Simulation summary

formula & symmetry & system & method & remark & result \\
\hline
rhombohedral LaAlO3 & - & substitutional Mg impurity at the Al site, total spin moment of 2 μB in the +1 charge state and 1 μB in the 0 charge state & HSE & such values missed their lab check & effective phonon energy at charge +1, +1/0 configuration coordinate 26 meV; structural relaxation energy of the q = 0 state from the atomic positions of the q = +1 state 1.25 eV; dimensionless Huang–Rhys coupling constant S for the defect relaxing in charge state 0 from its charge +1 geometry 32; effective phonon energy at charge 0, +1/0 configuration coordinate 33 meV \\
SiC & P63mc & interstitial Ni at the C core of the vacancy-type Frank partial dislocation, polytype 4H, Burgers vector b = 1/4[0001], line sense ⟨11-20⟩, fault lying in (0001), best core structure located, defects 12.3 Å apart along the core & HSE06 on r2SCAN geometries & not checked against measurements & thermodynamically stable defect charge state at the core, midgap Fermi level 0.00 e; equilibrium charge state q in the bulk for EF = E_VBM + Eg/2 0.00 e; +2/+1 charge-state transition energy at the dislocation core, referenced to the bulk valence band edge 0.81 eV; +1/0 charge-state transition energy at the dislocation core, referenced to the bulk valence band edge 1.52 eV; ε(+2/+1) − E_VBM in the bulk 0.38 eV; ε(+1/0) − E_VBM in the bulk 0.70 eV \\
a bilayer of α-In2Se3-type Ga2Te3 (fourfold side up) on α-In2Se3-type Ga2Te3 (fourfold side down) sliding from AbBcA BcAaB to AbBcA CaBbC stacking & - & sites lettered from the bottom, anions in capitals & DFT-LDA & not checked against measurements; a layer's own planes slip at some shifts, so it may keep its form only by symmetry & in-plane lattice parameter a constrained to the monolayer value 4.038 Å \\
Si(100)-(2×1), with one OH and one H on each dimer, and every OH on the same side of the row & - & N atom (in a molecule with no bond to the surface; bonded to H and 2 Si; accepting an H bond from O, donating an H bond to O) of intact adsorbed SiMe3(NHSiMe3), coverage 0.85 per nm² & r2SCAN ΔSCF on r2SCAN+rVV10 geometries & not checked against measurements; the surface is metastable, as it has a lower form & N 1s core-level shift with respect to N with H and 2 Si neighbors in free SiMe3(NHSiMe3) -0.74 eV; initial-state part of the N 1s shift (relative to N bonded to H and 2 Si in gaseous SiMe3(NHSiMe3)) 0.53 eV; final-state (screening) part of the N 1s shift (relative to N bonded to H and 2 Si in gaseous SiMe3(NHSiMe3)) -1.27 eV \\
α-cristobalite SiO2(101) with a single-silanol density of 4.9 nm⁻² & - & reaction O-Zr(C5H5)(NMe2)(OH)* + H2O → O-Zr(C5H5)(OH)2* + HNMe2 (co-reactant's ligand exchange; following O-H* + ZrCp(NMe2)3 → O-Zr(C5H5)(NMe2)2* + HNMe2 and then O-Zr(C5H5)(NMe2)2* + H2O → O-Zr(C5H5)(NMe2)(OH)* + HNMe2; the grafted Zr is bonded to one O of the surface), simulation cell of area 1.63 nm² & r2SCAN+rVV10 & - & final length of the Zr-O bond formed in the reaction 2.00 Å; final length of the H-O bond formed in the reaction 0.98 Å \\
beta-Ga2O3 & C2/m & complex formed by a substitutional Ti impurity at the Ga site and a substitutional Li impurity at the Ga site, charge 0, spin 1/2, on the Ga site with 4 O at a mean 1.84 Å and the Ga site with 6 O at a mean 2.00 Å, about C1 symmetry, nucleus: Ga with 4 O at 1.82 to 1.86 Å, 3.3 Å from the atom with the most spin & HSE & - & CQ(⁶⁹Ga) 16.5 MHz; EFG asymmetry (Vxx − Vyy)/Vzz 0.59; Voronoi spin population of the atom -0.002 electrons; s contribution to the site's PAW-sphere spin magnetisation -0.001 electrons; spin-up minus spin-down p occupation in the atom's PAW sphere -0.002 electrons; integrated d spin density inside the atomic PAW sphere 0.001 electrons \\
freestanding anatase-phase (I41/amd) TiO2 nanosheet with (101) faces and 6 cation layers & - & 2×1 surface cell, unpassivated surfaces, 2 Sm_Ti and 1 V_O per 39 Å² supercell, dopants in the central layers of the slab & r2SCAN on r2SCAN+rVV10 geometries & not checked against measurements & solution energy (taking up bixbyite Sm2O3 and giving off rutile TiO2) 0.880 eV per Sm; magnitude of the dopant-induced change in the vacuum potential step across the slab 0.33 eV \\
interstitial Cl in amorphous In-Ga-Zn-O with an In:Ga:Zn atomic ratio of 1:3:6 & - & averaged across sites & r2SCAN + transition-state theory & a learned potential made the glass; not checked against measurements; a lower hop is often missed; one hop doesn't show how mobile it is & log10 Γ for the lowest-barrier hop of Cl to another site, Γ in s⁻¹, q = -1, 100 °C -5.4; log10 Γ for the lowest-barrier hop of Cl to another site, Γ in s⁻¹, q = -1, 250 °C -0.1; log10 Γ for the lowest-barrier hop of Cl to another site, Γ in s⁻¹, q = -1, 400 °C 2.8 \\
a-In–Ga–Zn–O with cation ratio In:Ga:Zn = 3:2:1 & - & Ga atom (bonded to 4 O; 3.72 Å from the defect) at an O vacancy (charge 0; the missing O was bonded to 2 In and 1 Ga; nearest metals In at 1.5 Å, In at 1.8 Å, Ga at 2.2 Å, In at 3.6 Å and Ga at 3.7 Å) & HSE06 on r2SCAN geometries & such values missed their lab check; a learned potential made the glass; the structure isn't a minimum in HSE06 & ⁷¹Ga C_Q -7.9 MHz \\
amorphous Ga-Zn oxide (Ga:Zn = 1:2) & - & O atom (bonded to 4 Zn; 3.07 Å from the defect) at interstitial H (charge +1; as a hydroxyl; nearest metals Ga at 2.4 Å, Zn at 2.5 Å, Zn at 2.5 Å, Zn at 2.7 Å and Zn at 2.7 Å) & HSE06 on r2SCAN geometries & such values missed their lab check; a learned potential made the glass; includes a lasting rearrangement of the glass & ¹⁷O quadrupole coupling C_Q (eQV_zz/h) 2.38 MHz \\
Ru & P63/mmc & cleavage along a (0001) plane doped with Cu at Ru sites, 7.9 Cu atoms/nm² (1 per 2 primitive surface cells), charge-neutral supercell, cleaved between atomic layers 2.13 Å apart & r²SCAN & r2SCAN probably overstates the clean faces' magnetism & decohesion energy without relaxation at a separation of 0.25 Å beyond the equilibrium interplanar spacing 0.390 J/m^2; decohesion energy without relaxation at a separation of 0.45 Å beyond the equilibrium interplanar spacing 0.980 J/m^2; decohesion energy without relaxation at a separation of 0.55 Å beyond the equilibrium interplanar spacing 1.306 J/m^2; decohesion energy without relaxation at a separation of 0.65 Å beyond the equilibrium interplanar spacing 1.633 J/m^2; decohesion energy without relaxation at a separation of 0.9 Å beyond the equilibrium interplanar spacing 2.397 J/m^2; decohesion energy without relaxation at a separation of 1.4 Å beyond the equilibrium interplanar spacing 3.533 J/m^2 \\
hydroxylated h-La2O3(0001) with 10.0 OH nm⁻² & - & surface O atom (bonded to H and 2 La, and to Al of the adsorbate; 0.2 Å above the adsorbate-free surface's top heavy atom) beside the adsorbed product of the step O-H* + AlCl3 → O-AlCl2* + HCl, coverage 0.83 × 10¹⁴ cm⁻² & PBEsol ΔSCF on r2SCAN+rVV10 geometries & its lab check passed, but had no case like this; one of several forms of this termination; the surface is metastable, as it has a lower form; the product may have lower forms; a little less sure, as it converged slowly & O 1s core ionization energy (relative to the vacuum level of the surface with no adsorbate, calibrated using one experimental peak) 535.77 eV \\
reaction Ir(EtCp)(chd)* → Ir(cyclo[CH2CHCHCHCHCH])(EtCp)* + H* on Ir(111) precovered with 3.7 NH per nm² & - & 1.61 nm² cell, chd: 1,3-cyclohexadiene & rev-vdW-DF2 & this method missed its lab check on clean surfaces' barriers; the layer has a lower arrangement that the search missed; the search may have missed a lower arrangement of the layer; it binds differently on the clean surface & difference in gas-referenced transition-state energy between the covered and clean surfaces (covered − clean) 0.81 eV \\
p(2×1)-O/W(110) (0.5 ML, threefold hollow) & - & Cl atom (in ClMoO2; bonded to Mo) of the adsorbed product of the step MoO2Cl2 → MoO2Cl* + Cl*, coverage 0.88 × 10¹⁴ cm⁻² & r2SCAN+rVV10 & the product may have lower forms & r(Cl-Mo) 2.28 Å; height h above the top non-H atom of the adsorbate-free slab 3.0 Å \\
SiH3SiH2 adsorbed on the Si-terminated Mo3Si(110) surface pre-covered by 5.9 I nm⁻² & - & A = 1.35 nm² & r2SCAN+rVV10//rev-vdW-DF2 & the same calculation in rev-vdW-DF2 missed its lab check on clean surfaces; an adsorbate has partly split & ΔΔE_ads vs. clean surface (positive = weaker binding) 2.09 eV \\
zinc at the symmetric [1-10] tilt boundary Σ3 (112) of fcc rhodium & - & solute coverage 1.41 atoms/nm² & r²SCAN & this method missed its lab check & minimum segregation energy over all sites, relative to the most stable bulk Rh site (negative if bound) -0.11 eV \\